DFT-r2SCAN predicts that tetragonal TiSi (I41/amd) has a D_calc of 4.26 g cm⁻³, a signed distance to the hull of all other phases (positive above) of 14 meV atom⁻¹, a cohesive energy per atom of 5.46 eV per atom and a DOS(EF) of 0.37 per eV per atom. Experiment gives TiSi (Pnma) a density of 4.21 g/cm³ (X-ray).